{"compound": "wurtzite GaN(0001) thin-film capacitor with its top and bottom Au(111) electrodes shorted together", "system": "single-domain film of 8 cation layers, abrupt interfaces, fcc-Au coherently strained to the film", "method": "PBEsol with a finer k-mesh on r2SCAN+rVV10 geometries", "remark": "the same calculation in HSE06 missed its lab check; in GaN, electron barriers came out too high and hole barriers too low", "electron SBH at the interface on the tail side of the polarization vector [eV]": 1.43, "electron SBH at the interface on the head side of the polarization vector [eV]": 0.69, "hole Schottky barrier height with polarization pointing away from the interface [eV]": 0.52, "p-type Schottky barrier with polarisation pointing towards the interface [eV]": 1.25}
{"compound": "the aqueous cleavage of the Al-O bond of AlF2(H2O)-OAl(OH)2(H2O) (a cluster model of Al2O3) by H2O2 (keeping its O-O bond)", "system": "3 further explicit waters, etchant at 1 mol/L, a path on which the metal first binds the new group", "method": "ωB97M-V/C-PCM//B3LYP-D4", "remark": "this method missed its lab check; includes the metal's uptake of water; the metal may hold too few waters; forms with a further bridge, which can be much lower, were left out", "relative Gibbs energy of the pre-reactive complex (25 °C, separated reactants as zero) [kJ/mol]": -22.5, "ΔG of TS1 for Al-O bond formation at 25 °C with respect to the separate reactants [kJ/mol]": -15.6, "relative Gibbs energy of intermediate 1 (bond intact, new group other than H2O on the metal center, 25 °C, separated reactants = 0) [kJ/mol]": -14.3, "relative Gibbs energy of TS2 (2 H transfers, 25 °C, separated reactants = 0) [kJ/mol]": -0.5, "relative free energy of the bond-intact second intermediate bearing a new non-aqua ligand on the metal (25 °C, sum of isolated reactants set to zero) [kJ/mol]": 1.9, "ΔG(TS3, Al–O cleavage) vs. separated reactants at 25 °C [kJ/mol]": 33.2}
{"compound": "first transition state in the aqueous cleavage of the Ge-N bond of Ge(OH)3-NHGe(OH)3 (a cluster model of the oxidised surface of a nitride of Ge) by HF", "system": "3 further explicit waters, etchant at 1 mol/L, associative path; at this point: Ge-F forms and H transfer", "method": "B3LYP-D4/C-PCM", "Ge–N(leaving group) distance [angstrom]": 1.822, "imaginary-mode frequency νi (magnitude) [cm^-1]": 107, "forming Ge–F bond distance [angstrom]": 2.496, "attack angle relative to the bond to the leaving group [°]": 81}
{"compound": "gas-phase dissociative ionization e⁻ + B(vinyl)Cl2 → B(vinyl)Cl + Cl⁺ + 2 e⁻", "method": "r2SCAN-D4//ωB97X-D3(BJ)", "remark": "not checked against measurements", "minimum energy thermochemically required for the reaction at 0 K [eV]": 18.11}
{"compound": "diamond cubic Si", "space_group": "Fd-3m", "system": "interstitial Fe, charge +1, spin 3/2, about C3v symmetry, nucleus: Fe with 10 Si at 2.42 to 2.80 Å, part of the defect and with the most spin", "method": "HSE06", "remark": "transition-metal guests' couplings missed their lab check; the orbital term is left out, and may be large", "isotropic ⁵⁷Fe hyperfine coupling constant A_iso [MHz]": -14.5, "b(⁵⁷Fe) in A∥ = a + 2b [MHz]": 2.27}
{"compound": "self-trapped holes (a peroxide at charge +2) in amorphous In-Ga-Zn oxide (In:Ga:Zn = 3:1:1)", "system": "on atoms within a few Å of an O site at the top of the valence band, originally bonded to Zn at 1.88 Å, Zn at 1.97 Å, In at 2.09 Å", "method": "HISS", "remark": "a learned potential made the glass; not checked against measurements, and a related check on crystals missed; one site in one model", "transition level (2+/0) below Ec [eV]": 2.16, "transition level (2+/0) above Ev [eV]": 1.06}
{"compound": "amorphous HfO₂ with 6.7 OH groups/nm²", "system": "N atom (bonded to 3 H, and to Hf of the surface) of intact adsorbed NH3, θ = 0.84 nm⁻²", "method": "r2SCAN on r2SCAN+rVV10 geometries", "remark": "one small patch, and a learned potential made the glass", "Bader atomic charge q(N) in the electronic ground state [e]": -1.27, "N Bader charge (core-hole state, incl. hole charge) [e]": -1.31, "Bader electron gain ΔN of the adsorbate in response to core ionization (overestimates the transferred charge)": 0.15}
{"compound": "aqueous [Pd(NH₂OH)₂(H₂O)₂]²⁺ ion", "system": "square planar, singlet, ligand bound by 2 amine N, protonated at O on N ×2; ligand, in any protonation state: hydroxylamine", "method": "ωB97M-V/SMD//B3LYP-D4 with no outer waters", "lowest Wiberg bond order from Pd to the ligand's amine N": 0.44, "highest Wiberg bond order from Pd to the ligand's amine N": 0.48, "minimum Pd–water Wiberg bond order": 0.24, "max Wiberg BO for Pd–aqua bonds": 0.26}
{"compound": "polar orthorhombic (Pca21) ZrO₂ with Er on 6.25% of the cation sites and compensating vacancies on 1.56% of the O sites", "system": "(111) film, -2% epitaxial strain, one Zr₃₀Er₂O₆₃ SQS supercell", "method": "PBEsol", "remark": "not checked against measurements", "direction-averaged clamped-strain static permittivity": 25.5, "clamped out-of-plane dielectric constant of the film (static)": 26.1, "tr(ε∞)/3": 5.43, "εa at fixed strain (static, long axis)": 21.3, "strain-clamped static dielectric constant εbb": 26.5, "static dielectric tensor component ε33 at fixed strain, with 3 along the polar axis c": 28.8}
{"compound": "gaseous AlEtCl2⁺", "system": "doublet, cation of: dichloro(ethyl)aluminium", "method": "ωB97X-D3(BJ)", "Hirshfeld charge q(Al) [e]": 0.69, "q_Hirshfeld(Et) [e]": 0.44, "Hirshfeld charge q(Cl) per atom [e]": -0.06, "Hirshfeld ρs(Al)": 0.14, "spin population (Hirshfeld) of the ethyl fragment": 0.76, "Hirshfeld spin on each Cl": 0.05}
{"compound": "surface reaction cyclo[C(CH₃)CH₂CH₂CH₂CH](ads) → cyclo[C(CH₃)CH₂CH₂CHCH](ads) + H(ads) on Ir(111)", "method": "RPBE//rev-vdW-DF2", "transition-state energy relative to the gas-phase reactant [eV]": 0.76}
{"compound": "pair of neutral Sc and Ir atoms in vacuum", "system": "lowest electronic state found, relative to the separated-atom limit", "method": "scalar-relativistic Hartree-Fock", "remark": "not checked against measurements; lacks spin-orbit coupling, which matters here", "interatomic potential energy U(r) at r = 1 Å [eV]": 139.5, "interatomic potential energy U(r) at r = 1.1 Å [eV]": 85.51, "interatomic potential energy U(r) at r = 1.2 Å [eV]": 52.31, "interatomic potential energy U(r) at r = 1.3 Å [eV]": 31.56, "interatomic potential energy U(r) at r = 1.4 Å [eV]": 18.58, "interatomic potential energy U(r) at r = 1.5 Å [eV]": 10.71}